Simulation summary

tetragonal GaMn₂Po (P4/nmm) / r2SCAN with spin-orbit coupling, self-consistent / self-consistent anisotropy constant K in r2SCAN: -9.03 MJ/m³ / self-consistent anisotropy energy per magnetic atom in r2SCAN: -2.479 meV
cubic CoMg₂Pd (Fm-3m), double counting: fixed, bands: pbesol, kelvin: 600 / PBEsol+DMFT at 600 K with a fixed double counting / magnetic ions' share of the states at the poorer edge of the gap by DMFT, taken as 0 if there is no gap or a wide band sets it: 0.00 %
tetragonal AgCu₂Ir (P4/nmm) / DFT-r2SCAN / formation energy: 0.05 eV/atom
orthorhombic FeS (Pnma) / r2SCAN+rVV10 / density: 3.93 g/cm³ / cohesive energy: 4.49 eV/atom / states at Fermi level: 0.526 per eV per atom; vs observed: FeS (NiAs type, P63/mmc): cohesive energy 4.14 eV per atom; FeS (troilite, P-62c): density 4.84 g/cm³ (X-ray density)
orthorhombic Mo₅P₃ (Pmmn) / r2SCAN+rVV10 / net magnetic moment: 0.00 μB/atom
monoclinic BiCaCd₂GeNa (P2₁/m), start: HSE06 / G0W0 from HSE06 with spin-orbit coupling / margin of the class by G0W0: 0.16 eV / inversion energy by G0W0 (negative if inverted): -0.20 eV / lasting inversion energy by G0W0: -0.16 eV
rhombohedral MoN₄SiZn₂ (R3m) / DFT-r2SCAN / formation energy: -0.50 eV/atom
tetragonal Cs₂HgSn (I-4c2), (100) face / DFT-r2SCAN / surface energy: 0.07 J/m2
tetragonal SiTi₂Zr (I4/mmm) / DFT-r2SCAN / largest atomic moment: 0.70 μB / magnetisation: 0.00 T / size of the spin polarisation at Fermi level: 0.00 % / lead of parallel spins over the best other order: -12 meV per magnetic atom
rhombohedral CoO₆Rh₃ (R3m) / DFT-r2SCAN (remark: the magnetic order is undecided) / net magnetic moment: 0.00 μB/atom
BiTaCl8 (C2/c), (100) surface / r2SCAN+rVV10 / ionization energy: 7.89 eV
orthorhombic La₃NbS₅ (Amm2) / r2SCAN+rVV10 / formation energy: -2.20 eV/atom
Al2TiS4 (Fd-3m) / r2SCAN+rVV10 / formation energy: -1.22 eV/atom
monoclinic Ge₂O₆Ta (P2₁/c) / DFT-r2SCAN / volume: 10.1 Å³/atom
CoGaAl2 (P63cm) / DFT-r2SCAN / volume: 13.7 Å³/atom
cubic Lu₂Pd₃S₆ (Im-3m) / rev-vdW-DF2 / volume: 25.8 Å³/atom